Calculated properties

Q: What does DFT (LDA) give for rocksalt Al0.67Sc0.33N co-doped with 8.33% Ti on the cation sublattice and 8.33% C on the anion sublattice (σ = 0, single SQS configuration, Al28Sc16Ti4C4N44) (remark: not checked against measurements)?
A: The a is 4.203 Å.

Q: What does DFT (LDA) give for planar layered-hexagonal BeO, constrained flat (unstrained)?
A: The a is 2.683 Å and the c-axis length is 4.790 Å.